crystal & space group & case & functional & remark & E$_{seg}$ per Au atom (bulk → relaxed cleavage surface, negative values weaken cohesion) [eV] & relative shift of the relaxed separation work from the pure-crystal value [%] \\
\hline
cubic Rh & Fm$\bar{3}$m & (111) cleavage through a layer of substitutional Au on Rh sites, 4.0 Au atoms/nm² (1 per 4 primitive surface cells), charge-neutral supercell, cleaved between atomic layers 2.19 Å apart & RPBE on rescaled r2SCAN geometries & the same calculation in r2SCAN missed its lab check; may be of another magnetic state & -1.05 & -17.8 \\